DFT results

D019 La3Al (geometry optimized at the r²SCAN level) was studied in r2SCAN + spin-orbit coupling + Boltzmann transport with a constant mean free path (remark: not checked against measurements), where its transverse orbital magnetoresistance Δρ/ρ (averaged over three axes, with field times mean free path at 100 T nm) equals 4.0 %, its transverse orbital magnetoresistance Δρ/ρ (averaged over three axes, with field times mean free path at 1000 T nm) equals 70 %, its longitudinal orbital magnetoresistance Δρ/ρ (averaged over three axes, with field times mean free path at 100 T nm) equals 1.1 % and its longitudinal orbital magnetoresistance Δρ/ρ (averaged over three axes, with field times mean free path at 1000 T nm) equals 17 %. Within rev-vdW-DF2, SiClI_ads → SiCl_ads + I_ads on silicon-terminated TaSi2(10-12) is found to have a Si-I distance in the transition state (breaking bond) of 2.97 Å, a magnitude of the transition state's imaginary frequency (rigid slab) of 76 cm-1, a net Bader charge on the adsorbate in the transition state of -0.41 e and a zero-point correction to the forward barrier of -0.01 eV. The band of the symmetric Si-Cl stretch of Cl bonded to Si (one mode per cell) at the reacting site after the step SiH2Cl2(g) → SiHCl2* + H* (at two bonded surface atoms (bare Ge and bare Ge)) on H-terminated Si(110) (apart from the reaction site) (computational cell 1.3 nm² in area) was studied in PBEsol (remark: the product may have lower forms), where its harmonic wavenumber equals 507 cm-1. Within RPBE//rev-vdW-DF2, CH3OH* on Rh(111) (remark: the same calculation in rev-vdW-DF2 missed its lab check) is found to have an adsorption energy (negative if bound) of -0.03 eV and a formation energy (against CH4(g), H2O(g) and H2(g)) of 1.26 eV. Within PBEsol, S at the coincidence boundary between Mo (110) and TiN (001) (areal solute density 1/0.84 nm⁻², commensurate 12:10 surface cells, θ = 26.2°, ε(TiN) = -1.9%, -4.1%) (remark: the same calculation in r2SCAN missed its lab check; an idealized interface, with no sites tried inside the TiN; the fracture surfaces are metastable) is found to have a Rice-Wang change in the work of separation per solute atom (negative if embrittling) (solute on the Mo fracture surface) of -1.26 eV. An O atom (bonded to 2 In and 1 Ga; 3.88 Å from the defect) at interstitial H (charge -1; as H on metal; nearest metals Zn at 1.7 Å, Zn at 1.7 Å, Ga at 3.3 Å, Zn at 3.5 Å and In at 3.7 Å) in amorphous InGaZnO4 of low density (5.53 g/cm³) was studied in LAK on r2SCAN geometries (remark: such values missed their lab check; a learned potential made the glass; usually not the lowest form at this charge), where its quadrupole coupling C_Q of ¹⁷O equals 5.45 MHz. Within r2SCAN on r2SCAN+rVV10 geometries, a C atom (bonded to H, 2 C and In; one of 5 alike) of gaseous (cyclopentadienyl)indium (InCp) (molecule in vacuo) is found to have a Bader charge of C (ground state) of -0.21 e and a Bader charge of C (with the core hole, counting its charge) of -1.29 e. Cu was studied in r2SCAN + Boltzmann transport, where its electron mean free path at 295 K, as ρλ over the phonon-limited resistivity equals 39.6 nm and its current-weighted electron mean free path at 295 K equals 40.8 nm. The reaction Hf(NMe2)4 → C8H23HfN4* + H* (by C-H scission; Hf(NMe2)4 = tetrakis(dimethylamido)hafnium) at a full inhibitor layer of acetylacetone (enol) (bound by Hacac → C5H7O2* + ½ H2; 2.7 per nm²), less one molecule per cell, on pristine Co(0001) (10 Pa gas pressure, 1.47 nm² cell) was studied in transition-state theory on rev-vdW-DF2//r2SCAN+rVV10 (remark: not checked against measurements; assumes that the H is carried off; with estimated vibrations), where its log10 of the net rate per site in s⁻¹, ignoring competing reactions (150 °C) equals -3.6, its log10 of the net rate per site in s⁻¹, ignoring competing reactions (250 °C) equals -3.9 and its log10 of the net rate per site in s⁻¹, ignoring competing reactions (350 °C) equals -4.1. the aqueous conversion of [Ce(C2H4NO2)(H2O)7]²⁺ (tricapped trigonal prismatic, doublet, ligand bound by 2 carboxyl O) to [Ce(C2H4NO2)(H2O)7]²⁺ (square antiprismatic, doublet, ligand bound by 1 carboxyl O) (ligand, in any protonation state: glycinate) was studied in r2SCAN-D4/SMD//B3LYP-D4 with no outer waters (remark: not checked against measurements; Ce's f orbital was held fixed, which can move it by several kJ/mol), where its standard Gibbs energy change at 25 °C equals -2.8 kJ/mol. The reaction MoCl5 → MoCl5* (between the inhibitors) at a full inhibitor layer of benzotriazole (bound by benzotriazole → C6H4N3* + ½ H2; 5.0 per nm²), less one molecule per cell, on bare TiN(100) (1.78 nm² cell, gas at 10 Pa) was studied in transition-state theory on r2SCAN+rVV10 (remark: not checked against measurements; from a constrained structure, not a true saddle; its electronic state is in doubt; the adsorbed precursor is ionized, so this holds only at about one per cell; the product can fall back, so it assumes a further step that takes 1 s; the top may be a constrained point on the way into the layer; with estimated vibrations), where its log10 of the net rate per site in s⁻¹, ignoring competing reactions (250 °C) equals -3.8, its log10 of the net rate per site in s⁻¹, ignoring competing reactions (400 °C) equals -3.2 and its log10 of the net rate per site in s⁻¹, ignoring competing reactions (550 °C) equals -3.7. Within PBE0-D3(BJ)/SMD//B3LYP-D4 with no outer waters, the formation of [Cu(C2H4NO2)(H2O)3]⁺ from [Cu(H2O)6]²⁺ and C2H4NO2⁻ with release of 3 H2O in aqueous solution (ligand, in any protonation state: acetohydroxamate) (remark: the same calculation in ωB97M-V/SMD missed its lab check; the method's mean absolute error on like measurements is 8.8 log units) is found to have a log10 of the binding constant at 25 °C of 22.7. Within rev-vdW-DF2, cyclo[CH(CH3)CH2CH2CH2CH2] adsorbed on Ir(111) (remark: this method missed its lab check on binding energies) is found to have a harmonic free energy of adsorption at 10 Pa (200 °C) of 0.41 eV, a harmonic free energy of adsorption at 10 Pa (300 °C) of 0.67 eV and a harmonic free energy of adsorption at 10 Pa (400 °C) of 0.92 eV. Within r2SCAN+rVV10, the coincidence interface of Cu(111) with two sheets of 2H-MoS2 (near-coincidence 19:12 cell, rotated through 6.6°, MoS2 layer under -0.2% and -0.2% in-plane strain) (remark: the same calculation in r2SCAN missed its lab check; an idealized interface) is found to have a work of adhesion of 1.04 J/m². Within RPBE, a N-on-Si substitution in C54 TiSi2 (remark: not checked against measurements) is found to have a lowest principal value of the elastic dipole (positive if it expands the crystal) of -11.3 eV, a middle principal value of the elastic dipole (positive if it expands the crystal) of -3.4 eV and a highest principal value of the elastic dipole (positive if it expands the crystal) of 0.9 eV. Within PBEsol ΔSCF on r2SCAN geometries, Ir in an interstitial position in monoclinic HfO2 (P21/c) (charge -1, atom: O with 1 Ir at 2.00 Å and 3 Hf at 2.13 to 2.21 Å, 2.0 Å from the defect) (remark: such values missed their lab check) is found to have a core-level O 1s binding-energy shift (relative to the same site in the perfect crystal) of 0.61 eV and a core-level O 1s binding-energy shift (relative to the mean over O's sites in the perfect crystal) of 0.37 eV. SiCl2I2_ad → SiClI2_ad + Cl_ad on RhSi(011) (MnP-type, Si-terminated, axes b < a < c) was studied in harmonic transition-state theory on rev-vdW-DF2 (remark: this method missed its lab check on barriers; a reactant or product has no intact minimum; further bonds break past the saddle), where its log10 of the forward rate constant in s⁻¹ (200 °C) equals 10.0, its log10 of the forward rate constant in s⁻¹ (300 °C) equals 10.5, its log10 of the forward rate constant in s⁻¹ (400 °C) equals 10.8 and its log10 of the reaction probability per collision from the gas (300 °C) equals 0.0. Zn(C2H5)2 + SiH2Cl2 → Zn(SiHCl2)(C2H5) + C2H6 (silylation, gas phase) was studied in r2SCAN-D4//ωB97X-D3(BJ) (remark: not checked against measurements), where its activation enthalpy at 298 K (from separated reactants, singlet path) equals 128.2 kJ/mol. The reaction Al-N + HCl → Al-Cl + H-N of one molecule with one Al-N bond in AlN with an amorphous structure (at one 1.86 Å bond picked for a low transition state and for a low product, with the attacked Al bonded to 4 N, and the leaving N to 4 Al at angles of 86°, 107° and 162° to the bond) was studied in PBE0-D3(BJ) on r2SCAN+rVV10 geometries (remark: a learned potential made the glass; the molecule falls apart with no barrier; the attacked bond doesn't fully break), where its computed gap of the cell at Γ (in the product) equals 4.32 eV. interstitial oxygen in amorphous indium gallium zinc oxide (In:Ga:Zn = 4:1:1) (at a site where it rests at charge 0 as a peroxide ion, with O bonded to In at 2.32 Å, In at 2.35 Å, Zn at 2.49 Å, and O bonded to In at 2.24 Å, In at 2.27 Å, In at 2.62 Å) was studied in DD-PBE0 (remark: a learned potential made the glass; not checked against measurements, and a related check on crystals missed; one site in one model; includes a lasting rearrangement of the glass), where its transition level below conduction band (0/-2) equals 0.91 eV and its transition level above valence band (0/-2) equals 2.13 eV. Within PBE0-D3(BJ), the gas-phase reaction PMe2F → PMe2 + F is found to have a bond dissociation enthalpy at 298 K of 482.4 kJ/mol and a reaction entropy at 298 K and 1 bar of 139 J/(mol K). Within r2SCAN+rVV10, an O atom (in C6H19N3OTa; bonded to H and Ta; accepting 2 H bonds from O, donating an H bond to O) of the adsorbed product of the step O-Ta(NMe2)4* + H2O → O-Ta(NMe2)3(OH)* + HNMe2 (earlier: Ta(NMe2)5 binds at O-H and loses NMe2 as HNMe2) on α-cristobalite SiO2(101) surface with 4.9 single silanol groups per nm² (adsorbed at a surface density of 0.61 × 10¹⁴ per cm²) (remark: the product may have lower forms) is found to have a bond length O-H of 0.97 Å, a bond length O-Ta of 2.09 Å, a shortest hydrogen-bond length from H to its acceptor (accepted from O) of 1.67 Å, a hydrogen-bond length from H to its acceptor (donated to O) of 1.90 Å and a height above the adsorbate-free surface's top heavy atom of 0.8 Å. BaSn3 (P63/mmc) (geometry optimized at the r²SCAN level) was studied in PBEsol, where its product ρλ of resistivity and mean free path (constant mean free path, along a) equals 47.2 ×10⁻¹⁶ Ω m², its product ρλ of resistivity and mean free path (constant mean free path, along c) equals 8.58 ×10⁻¹⁶ Ω m² and its product ρλ of resistivity and mean free path (constant mean free path, from the conductivity's mean over directions) equals 18.9 ×10⁻¹⁶ Ω m². Ti3Rh5 (Pbam) (r2SCAN-relaxed structure, c < a < b) was studied in r2SCAN + spin-orbit coupling + Boltzmann transport with a constant mean free path (remark: the same calculation in r2SCAN missed its lab check), where its ordinary weak-field Hall coefficient at 295 K (negative if electron-like) (field along a) equals 5.04 ×10⁻¹⁰ m³/C, its ordinary weak-field Hall coefficient at 295 K (negative if electron-like) (field along b) equals 0.209 ×10⁻¹⁰ m³/C, its ordinary weak-field Hall coefficient at 295 K (negative if electron-like) (field along c) equals 4.54 ×10⁻¹⁰ m³/C and its ordinary weak-field Hall coefficient at 295 K (negative if electron-like) (averaged over directions) equals 3.26 ×10⁻¹⁰ m³/C. CrB-type VB (Cmcm) was studied in RPBE (remark: not checked against measurements), where its Fermi surface area summed over both spins equals 23.0 Å⁻², its mean Fermi velocity equals 4.32 ×10⁵ m/s and its density of states at the Fermi level equals 0.320 states/(eV atom). The reaction MoCl5 → MoCl4* + Cl* at a full inhibitor layer of butanethiol (bound by BuSH + OH* → C4H9S* + H2O; 3.0 per nm²), less one molecule per cell, on hydroxylated m-ZrO2(-111), bridging OH coverage 4.5 nm⁻² (10 Pa gas pressure, 1.33 nm² cell) was studied in transition-state theory on optB88-vdW//r2SCAN+rVV10 (remark: not checked against measurements; from a constrained structure, not a true saddle; the product can fall back, so it assumes a further step that takes 1 s; the true top may be higher; with estimated vibrations), where its log10 of the net rate per site in s⁻¹, ignoring competing reactions (250 °C) equals -2.7, its log10 of the net rate per site in s⁻¹, ignoring competing reactions (400 °C) equals -2.1 and its log10 of the net rate per site in s⁻¹, ignoring competing reactions (550 °C) equals -2.2. Within optB88-vdW//rev-vdW-DF2, the reaction CH3C(CH2)CH3* → CH3C(CH)CH3* + H* on Al-terminated Al3Ti(110) (remark: the same calculation in rev-vdW-DF2 missed its lab check; the surface itself rearranges) is found to have an activation barrier from the adsorbed reactant of 1.14 eV and an energy of the transition state relative to the gas-phase reactant of 0.56 eV. Within rev-vdW-DF2//r2SCAN+rVV10, the reaction O-H* + Hf(MeCp)2Me(OMe) → O-Hf(MeCp)2(OMe)* + CH4 (Hf(MeCp)2Me(OMe) = methoxo(methyl)bis(methylcyclopentadienyl)hafnium) on a-Al2O3 (7.2 OH/nm²) (2.22 nm² of surface per supercell) (remark: not checked against measurements; one patch of a glass that a learned potential made; the slab has a lower form) is found to have a reaction energy (from the separated reactants to the adsorbed products) of -2.49 eV, a reaction energy (from the separated reactants to the separated products) of -2.25 eV and a desorption energy of the gaseous product of 0.24 eV. the homogeneous gas reaction in which MoO2Cl2 and Zn(C2H5)2 swap ligands to yield MoO2(C2H5)Cl and Zn(C2H5)Cl was studied in ωB97X-D3(BJ), where its Mo-C distance (new bond in the first product) equals 2.09 Å, its Mo-C Mayer bond order (new bond in the first product) equals 1.02, its Hirshfeld charge on the Mo in the first product equals 0.88 e, its Zn-Cl distance (new bond in the second product) equals 2.11 Å, its Zn-Cl Mayer bond order (new bond in the second product) equals 1.02 and its Hirshfeld charge on the Zn in the second product equals 0.50 e. Within scalar-relativistic MP2, a free pair of neutral nitrogen and aluminum atoms (lowest-energy state found, with respect to the isolated atoms) (remark: not checked against measurements) is found to have an interaction energy (0.7 Å apart) of 88.93 eV, an interaction energy (0.8 Å apart) of 57.38 eV, an interaction energy (0.9 Å apart) of 37.40 eV, an interaction energy (1 Å apart) of 23.41 eV, an interaction energy (1.1 Å apart) of 13.54 eV and an interaction energy (1.2 Å apart) of 6.781 eV. Within PBEsol ΔSCF on r2SCAN+rVV10 geometries, a surface Mo atom (bonded to 10 Mo, and to C and O of the adsorbate; 0.1 Å above the adsorbate-free surface's top heavy atom; one of 6 alike) beside the adsorbed product of the step W(CO)6 → W(CO)5* + CO* on bare Mo(110) (coverage 0.89 per nm²) (remark: its lab check passed, but had no case like this; the product may have lower forms) is found to have a core-level Mo 3d5/2 binding energy (from the Fermi level, calibrated to one measured line) of 227.82 eV and a core-level Mo 3d5/2 binding-energy shift (relative to the substrate's own line) of -0.08 eV. dissociative electron capture by gaseous SbOF2 to give SbOF⁻ and atomic fluorine was studied in r2SCAN-D4//ωB97X-D3(BJ) (remark: not checked against measurements), where its thermochemical threshold energy at 0 K equals 1.42 eV.